DFT results

formula	case	method	remark	result
a-InGaZnO4 (cooling rate 3 K/ps)	Zn atom (bonded to 4 O; 3.40 Å from the defect) at interstitial H (charge -1; as H on metal; nearest metals Zn at 1.6 Å, Zn at 1.9 Å, In at 2.5 Å, Zn at 2.7 Å and In at 2.8 Å)	r²SCAN	such values missed their lab check; a learned potential made the glass; usually not the lowest form at this charge; includes a lasting rearrangement of the glass	quadrupole coupling C_Q of ⁶⁷Zn -23.0 MHz; field-gradient asymmetry η 0.14
a-Ga-Zn-O (cation ratio Ga:Zn = 1:2)	Ga atom (bonded to 4 O; 3.87 Å from the defect) at an O vacancy (charge +2; the missing O was bonded to 1 Ga and 2 Zn; nearest metals Zn at 2.5 Å, Zn at 2.5 Å, Ga at 2.9 Å, Ga at 3.1 Å and Ga at 3.4 Å)	r²SCAN	not checked against measurements; a learned potential made the glass; includes a lasting rearrangement of the glass; without the cell's charged background, about 0.2 eV higher per unit of positive charge; with the core hole its sign may differ	initial-state Ga 1s binding-energy shift (relative to its element's mean in the defect-free film) 0.15 eV; initial-state Ga 1s binding-energy shift (relative to the same atom without the defect) -0.04 eV